DFT results

formula, symmetry, case, method, remark, activation energy of diffusion at a fixed vacancy concentration [eV]
Ru2Al3, "I4/mmm, tetragonal", "Ge diffusing by the vacancy mechanism, starting from Ge on Ru's site and a vacancy of Ru, whose lowest pair has Ge moved to Al's site", optB86b-vdW on r2SCAN geometries, the same calculation in r2SCAN missed its lab check; an upper bound, 2.61
purple gold, "Fm-3m, cubic", "Rh diffusing by the vacancy mechanism, on Al's site, paired with a vacancy of Al", PBEsol on r2SCAN geometries, the same calculation in r2SCAN missed its lab check, 0.81
niobium monocarbide, "Fm-3m, cubic", "Os diffusing by the vacancy mechanism, on C's site, paired with a vacancy of C", optB86b-vdW on r2SCAN geometries, the same calculation in r2SCAN missed its lab check, 2.31